{"compound": "Mo(110) (clean surface)", "system": "reaction Ru(EtCp)(dmpd) → Ru(EtCp)* + dmpd* (Ru(EtCp)(dmpd) = (2,4-dimethylpentadienyl)(ethylcyclopentadienyl)ruthenium), 1.12 nm² cell", "method": "RPBE//r²SCAN+rVV10", "remark": "not checked against measurements", "reaction energy (from the separated reactants to the adsorbed products) [eV]": -2.06}
{"compound": "a-InGaZnO4", "system": "O atom (bonded to 1 Ga and 3 Zn; 2.87 Å from the defect) at an O vacancy holding two H (charge +2; as one H on metal and a hydroxyl; the missing O was bonded to 3 In and 1 Zn; nearest metals Zn at 1.7 Å, In at 2.2 Å, In at 2.3 Å, In at 2.5 Å and Zn at 3.0 Å)", "method": "DFT-r2SCAN", "remark": "not checked against measurements; a learned potential made the glass; without the cell's charged background, about 0.2 eV higher per unit of positive charge; with the core hole its sign may differ", "initial-state O 1s binding-energy shift (relative to its element's mean in the defect-free film) [eV]": 0.81, "initial-state O 1s binding-energy shift (relative to the same atom without the defect) [eV]": 0.03}
{"compound": "isolated Ni⁰–Au⁰ atom pair", "system": "lowest electronic state found, spin-unrestricted", "method": "scalar-relativistic r²SCAN", "expectation value of S² (0.35 Å apart)": 0.75, "expectation value of S² (0.4 Å apart)": 0.75, "expectation value of S² (0.45 Å apart)": 0.76, "expectation value of S² (0.5 Å apart)": 0.76, "expectation value of S² (0.6 Å apart)": 0.76, "expectation value of S² (0.7 Å apart)": 0.76}
{"compound": "gaseous Nb(O)Me3", "system": "name: trimethyloxoniobium", "method": "PBE0-D3(BJ)//ωB97X-D3(BJ)", "remark": "not checked against measurements", "vertical ionization energy [eV]": 9.88, "adiabatic ionization energy [eV]": 9.18, "vertical electron affinity [eV]": 0.06, "adiabatic electron affinity [eV]": 0.59, "anion vertical detachment energy [eV]": 1.10}
{"compound": "otherwise H-passivated Si(001)-2×1 surface", "system": "reaction SiCl4(g) → SiCl3* + Cl* (dissociative adsorption) at the two atoms of one dimer (bare Ge and bare Ge), 2.36 nm² cell", "method": "transition-state theory on rev-vdW-DF2//r²SCAN+rVV10", "remark": "r2SCAN+rVV10 missed its lab check on barriers", "log10 of the rate of crossing the barrier in s⁻¹ (from the gas at 1 Torr, per free site, 400 °C)": 0.1, "log10 of the rate of crossing the barrier in s⁻¹ (from the gas at 1 Torr, per free site, 600 °C)": 0.5, "log10 of the rate of crossing the barrier in s⁻¹ (from the gas at 1 Torr, per free site, 800 °C)": 0.8, "log10 of the rate of crossing the barrier in s⁻¹ (from the gas at 1 Torr, per free site, 1000 °C)": 1.0, "log10 of the rate constant of crossing the barrier in s⁻¹ (from the adsorbed state, 400 °C)": 8.1, "log10 of the rate constant of crossing the barrier in s⁻¹ (from the adsorbed state, 600 °C)": 9.0}
{"compound": "isolated Se⁰–Tl⁰ atom pair", "system": "lowest electronic state found, relative to the separate atoms", "method": "scalar-relativistic ωB97M-V", "remark": "not checked against measurements; lacks spin-orbit coupling, which matters here", "interaction energy (1.8 Å apart) [eV]": 4.330, "interaction energy (2 Å apart) [eV]": -0.187, "interaction energy (2.2 Å apart) [eV]": -1.954}
{"compound": "elementary step CH3CH2CH2CH2* + * → CH3CH2CH2CH* + H* on Ni(111)", "method": "rev-vdW-DF2", "remark": "not checked against measurements", "reaction energy (each species adsorbed separately) [eV]": -0.24}
{"compound": "gaseous BH2(SiMe3)", "method": "PBE0-D3(BJ)", "dipole moment [D]": 0.53, "HOMO energy [eV]": -7.54, "computed HOMO-LUMO gap [eV]": 5.45, "zero-point energy [kJ/mol]": 342.0, "standard entropy at 298 K [J/(mol K)]": 384, "harmonic wavenumber of the strongest infrared band [cm-1]": 854}
{"compound": "CuO + O⁻ channel of DEA to gaseous CuO2", "method": "r²SCAN-D4//ωB97X-D3(BJ)", "remark": "not checked against measurements; the double hybrid and the other functionals disagree; a ground state's spin is unsure", "thermochemical threshold energy at 0 K [eV]": 1.86}
{"compound": "isolated Be⁰–V⁰ atom pair", "system": "lowest electronic state found, head-on collision, by centre-of-mass energy", "method": "scalar-relativistic ωB97M-V", "remark": "not checked against measurements", "distance of closest approach (at 1000 eV) [Å]": 0.2851, "distance of closest approach (at 3000 eV) [Å]": 0.1658}
{"compound": "B–F bond cleavage in adsorbed BF on Ir(111), leaving B* and F*", "method": "RPBE//rev-vdW-DF2", "remark": "not checked against measurements", "reaction energy (each species adsorbed separately) [eV]": 2.25}
{"compound": "amorphous Ga-Zn mixed oxide with a molar Ga-to-Zn ratio of 1:1", "system": "Ga atom (neighbours O at 1.83, 1.83 and 1.92 Å; nearest metal Ga at 2.61 Å; 4.38 Å from the defect) with the most spin in its sphere at an O vacancy holding one H (charge 0; as H on metal; the missing O was bonded to 3 Ga; nearest metals Ga at 1.8 Å, Ga at 1.9 Å, Ga at 2.3 Å, Zn at 3.1 Å and Zn at 3.2 Å)", "method": "DFT-r2SCAN", "remark": "not checked against measurements; a learned potential made the glass; this method's Ga and In couplings were 30 to 70% too small in two measured radicals; the isotropic part lacks core polarization; this form is never the stable one in HSE06", "isotropic ⁶⁹Ga hyperfine coupling [MHz]": 1594, "principal ⁶⁹Ga hyperfine value (smallest in size) [MHz]": 1528, "principal ⁶⁹Ga hyperfine value (middle in size) [MHz]": 1532, "principal ⁶⁹Ga hyperfine value (largest in size) [MHz]": 1722}
{"compound": "C1 Si1", "space_group": "P6_3mc, #186", "system": "P_Si at the Si core of the basal-plane 30° Shockley partial dislocation, 4H polytype, Burgers vector 1/3⟨1-100⟩, line along ⟨11-20⟩, glide plane (0001), core structure: glide set, with its core atoms paired along the line, one defect per 12.3 Å of line", "method": "DFT-r2SCAN", "distance from P to its nearest atom (at the core, charge +1) [Å]": 1.79, "Löwdin charge of P (at the core, charge +1) [e]": 0.93, "distance of its best site from the core's centre (charge +1) [Å]": 0.5, "excess Voronoi volume of its best site in the clean core (charge +1) [%]": 11.1}
{"compound": "clean (010) face of orthorhombic NiSi (Pnma, shortest axis b)", "system": "surface Ni atom (bonded to H and 4 Si, and to Si of the adsorbate; 0.2 Å above the adsorbate-free surface's top heavy atom; one of 2 alike) beside intact adsorbed Si2H6, coverage 0.89 per nm²", "method": "PBEsol ΔSCF on r²SCAN+rVV10 geometries", "remark": "its lab check passed, but had no case like this; the thin slab distorts; the surface is metastable, as it has a lower form; its calibration, in a metal, may not carry over; at best metastable, as a reacted form is lower", "core-level Ni 2p3/2 binding energy (from the Fermi level, calibrated to one measured line) [eV]": 853.42}
{"compound": "gas-phase dissociative electron attachment e⁻ + GaMeEt → GaEt + CH3⁻", "method": "ωB97M-V//ωB97X-D3(BJ)", "remark": "not checked against measurements", "thermochemical threshold energy at 0 K [eV]": 1.38}
{"compound": "a regular Hf-O bond near the interface of amorphous HfO2 on amorphous SiO2", "system": "2.1 Å into the amorphous HfO2 from interface 1, total charge 0, reaction: among the atoms of Hf-O + H2O, a step that breaks Hf-O, Hf-O, Hf-O and O-H and forms Hf-O, Hf-O, Hf-O, Hf-O, Hf-O and O-H", "method": "HISS", "remark": "one path at one site in one model; not checked against measurements", "energy of the initial state relative to the neutral site alone and H2O in the gas [eV]": -0.30, "energy of the final state relative to the neutral site alone and H2O in the gas [eV]": 1.24}
{"compound": "Nb(110) with 3.3 F per nm² on its terrace", "system": "etch step *NbOF + *F → NbOF2(g) (the Nb is an adatom, and takes F from the terrace), 1.23 nm² cell", "method": "r²SCAN+rVV10", "remark": "the open-shell product is less sure", "zero-point correction to the reaction energy (to the separated products) [eV]": -0.02}
{"compound": "2H-WSe2", "system": "Ir_W defect", "method": "DD-RSH-CAM", "remark": "spin-orbit coupling matters here, and is left out; less sure for a partly filled d or f shell", "transition level above valence band (+1/0) [eV]": 0.63, "transition level below conduction band (+1/0) [eV]": 0.88, "transition level above valence band (0/-1) [eV]": 0.91, "transition level below conduction band (0/-1) [eV]": 0.59}
{"compound": "isolated Sr⁰–Ta⁰ atom pair", "system": "lowest electronic state found, relative to the separate atoms", "method": "scalar-relativistic MP2", "remark": "not checked against measurements", "interaction energy (0.6 Å apart) [eV]": 1691.8, "interaction energy (0.7 Å apart) [eV]": 956.6, "interaction energy (0.8 Å apart) [eV]": 574.5, "interaction energy (0.9 Å apart) [eV]": 355.5, "interaction energy (1 Å apart) [eV]": 223.6}
{"compound": "amorphous Ga-Zn mixed oxide with a molar Ga-to-Zn ratio of 2:1", "system": "O atom (bonded to 2 Ga and 1 Zn; 3.89 Å from the defect) at an O vacancy (charge +2; the missing O was bonded to 3 Ga; nearest metals Ga at 2.2 Å, Ga at 2.2 Å, Ga at 2.8 Å, Ga at 3.3 Å and Zn at 3.4 Å)", "method": "DFT-r2SCAN", "remark": "not checked against measurements; a learned potential made the glass; includes a lasting rearrangement of the glass; without the cell's charged background, about 0.2 eV higher per unit of positive charge; with the core hole its sign may differ", "initial-state O 1s binding-energy shift (relative to its element's mean in the defect-free film) [eV]": 0.14, "initial-state O 1s binding-energy shift (relative to the same atom without the defect) [eV]": 0.02}
{"compound": "gas-phase dissociative attachment (e + TaCl5(OH2) → H2O + TaCl5⁻)", "method": "ωB97M-V//ωB97X-D3(BJ)", "remark": "not checked against measurements", "thermochemical threshold energy at 0 K [eV]": -1.98}
{"compound": "gas-phase reaction GeH3(iBu) → GeH2 + isobutane", "method": "ωB97M(2)//PBE0-D3(BJ)", "remark": "the same calculation in ωB97M-V missed its lab check", "activation enthalpy at 298 K (one step) [kJ/mol]": 251.1}
{"compound": "gas-phase dissociative ionization e⁻ + BH(NEt2) → B(NEt2)⁺ + H + 2 e⁻", "method": "ωB97M-V//ωB97X-D3(BJ)", "remark": "not checked against measurements", "thermochemical threshold energy at 0 K [eV]": 10.87}
{"compound": "SiGe (space group F-43m) doped with 7.3×10²⁰ cm⁻³ Bi occupying 3.12% of the Si sublattice", "system": "ordered alloy, periodic array of neutral dopants, at the undoped r2SCAN lattice, no spin-orbit coupling", "method": "DFT-r2SCAN", "remark": "not checked against measurements", "number of free electrons per dopant": 1}
{"compound": "a 6-atom Cu cluster on bare Si(100), with buckled dimers (p(2×2))", "system": "lowest form found, unreacted with the surface", "method": "HSE06+D3(BJ)//r²SCAN+rVV10", "remark": "the same calculation in r2SCAN+rVV10 missed its lab check; the program warned about an electronic state", "binding energy per atom against isolated adatoms (positive if bound) [eV]": 0.32, "binding energy per atom against free atoms (positive if bound) [eV]": 3.18, "energy to split into adsorbed clusters of 4 and 2 atoms [eV]": 0.12}
{"compound": "amorphous HfO2 with 6.7 OH per 100 Å² of surface", "system": "tetrakis(tert-butoxo)hafnium adsorbed on a full inhibitor layer of ethanol (bound by EtOH + OH* → C2H5O* + H2O; 5.9 per nm²), less one molecule per cell,, 1.19 nm² cell", "method": "transition-state theory on r²SCAN+rVV10", "remark": "not checked against measurements; crowded by its periodic images; one patch of a glass that a learned potential made; with estimated vibrations", "log10 of the prefactor of molecular desorption in s⁻¹ (250 °C)": 20.8}
{"compound": "Mn-doped (10-13)[1-210] symmetric tilt grain boundary in hcp Ru", "system": "substituting for Ru, 4.5 solute atoms per nm²", "method": "PBEsol + Landauer transport", "remark": "the same calculation in r2SCAN missed its lab check on pure metals' clean boundaries; the functionals differ widely on the added resistance; what a magnetic solute adds depends strongly on the functional; may not be converged", "specific resistance of one spin channel alone (spin up) [fΩ m²]": 0.727, "specific resistance of one spin channel alone (spin down) [fΩ m²]": 0.852}
{"compound": "ZrSiO4 (amorphous)", "system": "reaction Si-O + H2O → Si-OH + H-O of one molecule with one Si-O bond, at one 1.67 Å bond picked as typical, with the attacked Si bonded to 4 O, and the leaving O to 1 Si and 2 Zr at angles of 126° and 129° to the bond", "method": "r²SCAN+rVV10", "remark": "barely checked against measurements; a learned potential made the glass; other bonds change too; probably about 0.2 eV too low, to judge by coupled cluster on molecules; the search is unsure in glasses with a metal; includes the molecule's move from another atom, where it may react more easily; the attacked bond doesn't fully break", "activation barrier (from the molecule's lowest state beside the bond) [eV]": 2.29}
{"compound": "the aqueous cleavage of the Si-O bond of SiF2-O in the ring SiF2O(SiH2O)4 (a cluster model of SiO2) by acid hydrolysis with H3O⁺", "system": "3 further explicit waters, etchant at 1 mol/L, associative path", "method": "ωB97M-V/C-PCM//B3LYP-D4", "remark": "this method missed its lab check; probably too high, as the hydronium must stay beside the bond", "Gibbs energy of the reactant complex relative to the separated reactants (25 °C) [kJ/mol]": 44.4, "Gibbs energy of the first transition state relative to the separated reactants (Si-O forms, 25 °C) [kJ/mol]": 79.4, "Gibbs energy of the first intermediate relative to the separated reactants (adduct, 25 °C) [kJ/mol]": 72.8, "Gibbs energy of the second transition state relative to the separated reactants (H transfer, 25 °C) [kJ/mol]": 91.4, "Gibbs energy of the second intermediate relative to the separated reactants (adduct, 25 °C) [kJ/mol]": 88.7, "Gibbs energy of the third transition state relative to the separated reactants (H transfer, 25 °C) [kJ/mol]": 90.3}
{"compound": "cubic diamond (C)", "system": "Fe_i defect, charge -2", "method": "PBEsol (partly with r²SCAN force constants) + T-matrix", "remark": "not checked against measurements; from a small supercell, whose images affect the defect strongly", "resonant phonon-scattering frequency [THz]": 7.9}
{"compound": "defect complex V_O + 2 H near the heterointerface of an amorphous HfO2 film on amorphous In3GaZn2O8", "system": "6.4 Å into the amorphous In3GaZn2O8 from interface 1", "method": "HISS", "remark": "one site in one model; a lower structure may be missing; not checked against measurements", "binding energy (positive if bound) relative to 2 free H atoms (charge +2 before and after) [eV]": 4.39, "binding energy (positive if bound) relative to 2 free H atoms (Fermi level at the CBM of amorphous In3GaZn2O8) [eV]": 4.39}
{"compound": "the reaction AlI2* + CuCl* → AlClI2* + Cu* on Al-terminated θ-CuAl2(001)", "method": "r²SCAN+rVV10//rev-vdW-DF2", "remark": "the same calculation in rev-vdW-DF2 missed its lab check", "activation barrier from the separately adsorbed reactants [eV]": 0.29}